First-principles data

LAK + Boltzmann transport with a constant mean free path run on LaCo2B2 (space group I4/mmm), r2SCAN structure (remark: not checked against measurements) finished: Δρ⊥/ρ0 (orbital, averaged over three axes, Bλ = 100 T·nm) = 0.73 %, Δρ⊥/ρ0 (orbital, averaged over three axes, Bλ = 1000 T·nm) = 19 %, three-axis-averaged longitudinal orbital magnetoresistance at Bλ = 100 T·nm = 0.35 %, three-axis-averaged longitudinal orbital magnetoresistance at Bλ = 1000 T·nm = 9.6 %
HSE06 on r2SCAN geometries run on InGaZnO4 in the amorphous phase, Ga atom (bonded to 4 O; 3.66 Å from the defect) at an O vacancy (charge 0; the missing O was bonded to 1 Ga and 2 Zn; nearest metals Zn at 1.8 Å, Zn at 2.4 Å, Ga at 3.5 Å, Zn at 3.6 Å and Zn at 3.6 Å) (remark: such values missed their lab check; a learned potential made the glass; it may ionize in a larger cell; includes a lasting rearrangement of the glass) finished: ⁷¹Ga quadrupole coupling constant (C_Q) = -7.8 MHz
ωB97M-V//ωB97X-D3(BJ) run on gaseous SiCl3(NH2), name: aminotrichlorosilane (remark: not checked against measurements) finished: first vertical ionization energy = 10.72 eV, IE_ad = 10.03 eV, adiabatic electron affinity = 0.30 eV, first VDE of the corresponding monoanion = 2.54 eV
r2SCAN+rVV10 run on (10-10) face of wurtzite-phase ZnO, initially adsorbate-free, following hydrogen uptake of 17.9 atoms/nm², reaction 1/2 H2(g) → H(surface), in-plane supercell area: 1.34 nm2 (remark: not checked against measurements; a rebuilt layer, which a real surface needn't reach) finished: average ΔE of reaction over the coverage range from zero to the present coverage = -0.16 eV, ΔEr averaged over the coverage interval starting at 11.9 nm⁻² and ending at this coverage = 0.09 eV
ωB97M-V//ωB97X-D3(BJ) run on gaseous H9Si5 (SMILES [SiH]1[SiH2][SiH2][SiH2][SiH2]1) (remark: not checked against measurements) finished: adiabatic electron affinity = 2.47 eV
harmonic transition-state theory on r2SCAN+rVV10//rev-vdW-DF2 run on surface reaction MoO(NH3)Cl4(ads) → MoO(HCl)(NH2)Cl3(ads) on Mo/N-terminated β-Mo2N(001) (remark: the same calculation in rev-vdW-DF2 missed its lab check on barriers; may include the slab's own magnetism; a lower minimum than the products' lies just after the saddle) finished: log10 of the reverse rate constant in s⁻¹ at 300 °C = 10.8
DFT (r2SCAN) run on Ga2O3 in the amorphous phase, O atom (bonded to 3 Ga; 3.55 Å from the defect) at interstitial H (charge +1; as a hydroxyl; nearest metals Ga at 2.4 Å, Ga at 2.5 Å, Ga at 2.5 Å, Ga at 2.7 Å and Ga at 2.8 Å) (remark: not checked against measurements; a learned potential made the glass; without the cell's charged background, about 0.2 eV higher per unit of positive charge; with the core hole its sign may differ) finished: ΔEB(O 1s, initial state) with respect to the pristine-film O average = 0.24 eV, initial-state ΔBE(O 1s) vs. the same atom without the defect = 0.03 eV
PBEsol on HSE06 geometries run on alpha-quartz silicon(IV) oxide (space group P3221), C_Si-Ge_Si pair, charge -1, spin 1/2, about C1 symmetry, nucleus: O with 1 Si at 1.58 Å and 1 Ge at 1.80 Å, 1.8 Å from the atom with the most spin (remark: this charge is never the stable one) finished: isotropic hyperfine interaction with the oxygen-17 nucleus = -73.9 MHz, uniaxial hyperfine constant b of the oxygen-17 nucleus (A∥ = a + 2b) = -4.22 MHz, e²qQ/h for ¹⁷O = -6.14 MHz, ∫(ρ↑ − ρ↓) dV over the atom's Voronoi cell = 0.032 electrons